First-principles data

| Compound | Symmetry | System | Functional | Result |
|---|---|---|---|---|
| cubic VHfF$_{6}$ | Fm$\bar{3}$m, cubic | Cl$_\text{F}$ defect, 4.17% Cl substitution | HSE06 hybrid DFT | cell length a 8.132 angstrom; mean distance between the dopant and its 2 nearest neighbours 2.422 angstrom; atomic volume change ΔΩ/Ω$_{0}$ -1.004 % |
| tetragonal Co$_{2}$RuTa | I4/mmm, tetragonal | - | r2SCAN meta-GGA | cell length a 3.701 angstrom; lattice constant c 7.415 angstrom |
| orthorhombic Zn$_{5}$AuCa$_{6}$ | Cmmm, orthorhombic | - | r2SCAN meta-GGA | cell length a 5.179 angstrom; lattice constant b 15.51 angstrom; lattice constant c 7.219 angstrom; density ρ 4.378 g/cc; average nearest-neighbor distance ⟨d$_{NN}$⟩ 3.113 angstrom; shortest interatomic contact 3.086 angstrom |
| monoclinic Al$_{2}$Sc$_{3}$YN$_{6}$ | C2/m, monoclinic | - | r2SCAN meta-GGA | cell length a 13.58 angstrom; lattice constant b 3.167 angstrom; lattice constant c 6.309 angstrom |
| Ba2Zr3O8 | C2/m | Lu substituting for Zr (site 1 of 2), 1 in 6 | r2SCAN meta-GGA | cell length a 12.54 angstrom; lattice constant b 6.612 angstrom; lattice constant c 5.646 angstrom; mean distance between the dopant and its 6 nearest neighbours 2.189 angstrom; atomic volume change ΔΩ/Ω$_{0}$ 0.991 % |
| monoclinic AuY$_{2}$P$_{2}$O | C2/m, monoclinic | F$_\text{O}$ defect, on 1 of 6 sublattice sites | r2SCAN meta-GGA | cell length a 14.95 angstrom; lattice constant b 4.114 angstrom; lattice constant c 9.409 angstrom; mean distance between the dopant and its 4 nearest neighbours 2.416 angstrom; atomic volume change ΔΩ/Ω$_{0}$ 0.086 % |
| cubic Cr$_{2}$Ta | Fd$\bar{3}$m, cubic | Ir$_\text{Cr}$ defect, on 1 of 16 sublattice sites | r2SCAN meta-GGA | cell length a 6.915 angstrom; mean distance between the dopant and its 6 nearest neighbours 2.525 angstrom; atomic volume change ΔΩ/Ω$_{0}$ 0.926 % |
| cubic perovskite NbBaO$_{3}$ | Pm$\bar{3}$m, cubic | Zn$_\text{Nb}$ defect, on 1 of 8 sublattice sites | r2SCAN meta-GGA | cell length a 4.099 angstrom; mean distance between the dopant and its 6 nearest neighbours 2.132 angstrom; atomic volume change ΔΩ/Ω$_{0}$ -0.102 % |
| Ti3WSi8 | C222 | - | r2SCAN meta-GGA | cell length a 8.202 angstrom; lattice constant b 8.505 angstrom; lattice constant c 4.730 angstrom |
| AlCr$_{2}$Ti$_{2}$C$_{3}$ MAX phase | - | - | r2SCAN meta-GGA | cell length a 3.003 angstrom; lattice constant c 22.72 angstrom |
| monoclinic AlGa$_{2}$P$_{3}$ | Cm, monoclinic | - | r2SCAN meta-GGA | cell length a 12.81 angstrom; lattice constant b 3.862 angstrom; lattice constant c 10.92 angstrom |
| trigonal SnTiZrS$_{6}$ | P3m1, trigonal | - | r2SCAN+D3(BJ) | cell length a 3.591 angstrom; lattice constant c 17.46 angstrom |